Simulation summary

DFT-r2SCAN run on RhHfGe2 (space group Pbam, #55) finished: net magnetic moment μ = 0.0 Bohr magnetons per atom
r²SCAN+rVV10 run on HgLi2SiSe4 (space group I-42m, #121) finished: net magnetic moment μ = 0.0 Bohr magnetons per atom
DFT-r2SCAN run on Zn3Ag2 (space group C2/m, #12) finished: net magnetic moment μ = 0.0 Bohr magnetons per atom
r²SCAN+rVV10 run on Hg3BeSe4 (space group P-43m) finished: net magnetic moment μ = 0.0 Bohr magnetons per atom
DFT-r2SCAN run on BaCu2S2 (space group P-3m1) finished: net magnetic moment μ = 0.0 Bohr magnetons per atom
DFT-HSE06 run on Rh4Mn3LaO12 (space group R-3, #148) finished: net magnetic moment μ = 0.0 Bohr magnetons per atom
r²SCAN+rVV10 run on ZnNi4Ca (space group Cmmm, #65) finished: net magnetic moment μ = 0.0 Bohr magnetons per atom
r²SCAN+rVV10 run on Bi2AsS (space group R-3m) finished: net magnetic moment μ = 0.0 Bohr magnetons per atom
r²SCAN+rVV10 run on Sb4Se3 (space group R-3m, #166) finished: net magnetic moment μ = 0.0 Bohr magnetons per atom
r²SCAN+rVV10 run on CO (space group Pnma, #62) finished: net magnetic moment μ = 0.0 Bohr magnetons per atom
DFT-r2SCAN run on CaF2-type Al2Pt finished: net magnetic moment μ = 0.0 Bohr magnetons per atom
r²SCAN+rVV10 run on Cd2SbI (space group I-42d, #122) finished: net magnetic moment μ = 0.0 Bohr magnetons per atom
r²SCAN+rVV10 run on Ba2Sb3 (space group P21/c, #14) finished: net magnetic moment μ = 0.0 Bohr magnetons per atom
optB86b-vdW run on LaSbOSe2 (space group P21/m, #11) finished: net magnetic moment μ = 0.0 Bohr magnetons per atom
DFT-r2SCAN run on BeCd4Te5 (space group R3m, #160) finished: net magnetic moment μ = 0.0 Bohr magnetons per atom
r²SCAN+rVV10 run on Sc5Ge3 (space group P63/mcm) finished: net magnetic moment μ = 0.0 Bohr magnetons per atom